Calculated properties

SrHgIn₂Ge (I4mm) by BEEF-vdW (remark: without LO-TO splitting) → ω_max(Γ) 160 cm-1
K2Na2HfTe4 (C222) by HISS (remark: without LO-TO splitting) → ω_max(Γ) 222 cm-1
B2 PdIn, +1.6% [110] uniaxial strain, lateral dimensions fixed by GGA-PBEsol (remark: without LO-TO splitting) → ω_max(Γ) 146 cm-1
CsRbAuF6 (Cm), +1% biaxial strain in the (010) plane by GGA-PBEsol (remark: without LO-TO splitting) → ω_max(Γ) 567 cm-1
AgInAu (Ima2) by GGA-PBEsol (remark: without LO-TO splitting) → ω_max(Γ) 202 cm-1
PbCdSSe (P63mc) by HSE (remark: without LO-TO splitting) → ω_max(Γ) 280 cm-1
Nb₂Al (I4/mmm) by GGA-PBEsol (remark: without LO-TO splitting) → ω_max(Γ) 313 cm-1
Cu4As (I4/m), +2.4% uniaxial strain along [110], other dimensions held by r²SCAN (remark: without LO-TO splitting) → ω_max(Γ) 196 cm-1
BiSF (P6₃mc) by r²SCAN+D3(BJ)-ATM (remark: without LO-TO splitting) → ω_max(Γ) 284 cm-1
La₃Ag (P4/mmm) by GGA-PBEsol (remark: without LO-TO splitting) → ω_max(Γ) 106 cm-1
ordered Hg₀.₆Zn₀.₄Te (I-4m2), +2.4% [001] uniaxial strain, lateral dimensions fixed by Stillinger-Weber (force field) (remark: without LO-TO splitting) → ω_max(Γ) 254 cm-1
B5P2AsSb2 (R3m) by PET-MAD-S 1.6 (machine-learned potential) (remark: without LO-TO splitting) → ω_max(Γ) 796 cm-1
TlCu3O2 (P2), at 20 GPa by GGA-PBEsol (remark: without LO-TO splitting) → ω_max(Γ) 696 cm-1
PF5 (P63/mmc), at 0.5 GPa by vdW-DF2 (remark: without LO-TO splitting) → ω_max(Γ) 894 cm-1
FrK2F3 (P-3m1), +2.4% uniaxial strain along [0001], other dimensions held by HSE (remark: without LO-TO splitting) → ω_max(Γ) 259 cm-1
cubic perovskite RbMgCl₃, (110)-plane biaxial strain: +0.5% by GGA-PBEsol (remark: without LO-TO splitting) → ω_max(Γ) 275 cm-1